| Formula | Space group | System | Functional | Remark | Result |
|---|---|---|---|---|---|
| the reaction Ni(CH2CHCH2)2* → Ni(CH2CHCH2)(CH2CHCH)* + H* on Al/Ni-terminated NiAl(110) precovered with 2.1 CH3CH(CH2)CH3 per nm² | - | 0.94 nm² cell | rev-vdW-DF2 | - | carbon-hydrogen distance in the activated complex (bond being broken) 1.72 Å; ν_imag of the transition state (magnitude, slab frozen) 800 cm⁻¹; net Bader charge of the adsorbate at the transition state -1.12 e; E_ZPE(TS) − E_ZPE(IS) -0.14 eV |
| amorphous oxide of Ga and Zn in the atomic ratio 1:1 | - | Ga atom (bonded to 4 O; 3.39 Å from the defect) at interstitial H (charge -1; as H on metal; nearest metals Zn at 1.6 Å, Zn at 1.8 Å, Ga at 2.8 Å, Zn at 2.9 Å and Zn at 2.9 Å) | LAK on r2SCAN geometries | such values missed their lab check; a learned potential made the glass; usually not the lowest form at this charge | ⁷¹Ga C_Q 11.9 MHz |
| hafnon (HfO4Si) | - | vacancy–Cl defect pair (V_O–Cl_O), ground-state configuration along the migration path | DFT (PBEsol) | not checked against measurements | minimum eigenvalue of the elastic dipole tensor P(q = +1), electron chemical potential at the VBM (positive for a defect that expands the host) -3.1 eV; P2 (principal elastic dipole components ordered P1 ≤ P2 ≤ P3, positive = expansive), q = +1, EF = E_VBM 4.0 eV; maximum eigenvalue of the elastic dipole tensor Pij for q = +1 and EF = E_VBM (positive = expansive) 20.3 eV |
| TaC | Fm-3m | in shear on (110) along [1-10], other stresses relaxed | r2SCAN meta-GGA | not checked against measurements; in r2SCAN an instability sets in before the peak | engineering shear strain at peak shear stress 19.8 % |
| gaseous Se(tBu)2 | - | name: bis(tert-butyl)selenium | G0W0@ωB97X-D3(BJ)//ωB97X-D3(BJ) | - | ionization energy of occupied level 7, counted from the highest, degenerate levels grouped 13.6 eV; ionization energy of occupied level 8, counted from the highest, degenerate levels grouped 13.9 eV; ionization energy of occupied level 9, counted from the highest, degenerate levels grouped 14.8 eV; ionization energy of occupied level 10, counted from the highest, degenerate levels grouped 15.2 eV; ionization energy of occupied level 11, counted from the highest, degenerate levels grouped 15.6 eV; ionization energy of occupied level 12, counted from the highest, degenerate levels grouped 17.5 eV |
| C-type La2O3 | - | Hf-on-La substitution, substitutional site 8a, coordination number 6 with O ligands, mean bond length at the site 2.45 Å | DD-RSH-CAM | - | shortest Hf–O bond length, q = +1 2.15 Å; Hf displacement from the ideal lattice site, charge state +1 0.00 Å; shortest Hf–O bond length, q = 0 2.11 Å; Hf displacement from the ideal lattice site, charge state 0 0.01 Å |
| the aqueous cleavage of the Ti-O bond of Ti(OH)3-OSi(OH)3 (a cluster model of a silicate of Ti) by H3PO4 | - | 3 further explicit waters, etchant at 1 mol/L, an alternative to the lowest path found, a path on which the metal first binds the new group | r2SCAN-D4/SMD//B3LYP-D4 | this method missed its lab check; the metal has fewer neighbors than in many solids, so may react far more easily than its film; the metal may hold too few waters; ωB97M-V's barriers on metals are below measured ones; forms with a further bridge, which can be much lower, were left out | largest free energy barrier at 25 °C measured from the reactants or any preceding minimum 48.0 kJ mol⁻¹ |
| MgF2 (bulk) | P42/mnm | etch reaction MgF2(s) + iPrOH(g) → MgF(OiPr)(g) + HF(g) | ωB97M-V//r2SCAN+rVV10 | only r2SCAN+rVV10 has a lab check's verdict | net reaction energy per atom removed 4.82 eV |